We ran r²SCAN+rVV10, from the optical spectrum on BaLaSn<sub>2</sub>O<sub>6</sub> (R32, #155) and found that its Drude plasma frequency is 3.39 eV.